First-principles data

crystal & space group & case & method & ΔEf [eV] \\
\hline
alpha-V2Cu3O8 & P-1, triclinic & neutral vanadium vacancy (Vac_{V}), V-rich & r2SCAN+U & 10.6 \\